When a defect pair of an Al-for-Ga substitution and a Li-for-Ga substitution in monoclinic gallium(III) oxide (charge -1, spin 1/2, on the Ga site with 4 O at a mean 1.84 Å and the Ga site with 6 O at a mean 2.00 Å, about C1 symmetry, nucleus: Ga with 4 O at 1.83 to 1.86 Å, 4.27 Å from the atom with the most spin) is calculated with PBEsol on HSE06 geometries (remark: the isotropic part lacks core polarization), the isotropic ⁶⁹Ga hyperfine coupling a is -5.20 MHz and the axial ⁶⁹Ga hyperfine coupling b (A∥ = a + 2b) is 0.21 MHz.
When a defect pair of an O-for-As substitution and a Si-for-As substitution in cubic gallium arsenide (charge -1, spin 1/2, about C1 symmetry, nucleus: Ga with 4 As at 2.45 to 2.46 Å, 4.05 Å from the atom with the most spin, the higher in isotropic coupling's size of 2 such) is calculated with r2SCAN on HSE06 geometries (remark: this charge is never the stable one; the isotropic part lacks core polarization; in a test radical the isotropic part was over 25% off the all-electron value), the isotropic ⁶⁹Ga hyperfine coupling a is 145 MHz and the axial ⁶⁹Ga hyperfine coupling b (A∥ = a + 2b) is 6.30 MHz.
We ran HSE06 on Au on Ga's site in wurtzite GaN (P63mc) (charge +1, spin 3/2, about C3v symmetry, nucleus: Ga with 4 N at 1.94 to 1.95 Å, 5.52 Å from the atom with the most spin, mean of 3 alike) (remark: the isotropic part lacks core polarization) and found that its isotropic ⁶⁹Ga hyperfine coupling a is -2.36 MHz and its axial ⁶⁹Ga hyperfine coupling b (A∥ = a + 2b) is 0.14 MHz.
We ran HSE06 on a defect pair of a Mg-for-Ga substitution and a P-site vacancy in zinc-blende gallium phosphide (#216) (charge -3, spin 1/2, about Cs symmetry, nucleus: Ga with 3 P at 2.42 to 2.51 Å and 1 Mg at 2.95 Å, with the most spin, mean of 2 alike) (remark: the isotropic part lacks core polarization) and found that its isotropic ⁶⁹Ga hyperfine coupling a is 1897 MHz and its axial ⁶⁹Ga hyperfine coupling b (A∥ = a + 2b) is 31.3 MHz.